crystal	symmetry	case	method	remark	result
NiCoLaP$_2$	-	slab model of the (100) surface, slab thickness of about 8 Å	DFT (r2SCAN)	doubtful	WF 3.81 eV
CrAlZr$_6$O$_2$	Amm2	-	DFT-PBEsol	-	longitudinal sound speed in the polycrystalline material 6.265 km s⁻¹; v$_t$ (polycrystal) 3.545 km s⁻¹; θ$_D$^el 462.0 K
TeSe (010) surface	P2$_1$2$_1$2$_1$	film thickness 13.1 Å	DFT-PBEsol	doubtful	DOS near E$_F$ (about ±0.2 eV) 0.292 states/eV per atom
ordered Sn$_{0.4}$Ge$_{0.6}$	C2/m	Si atom occupying a Ge lattice site (site 2 of 3), 1 of 18 replaced	DFT (LDA)	-	DOS near E$_F$ (about ±0.4 eV) 0.114 states/eV per atom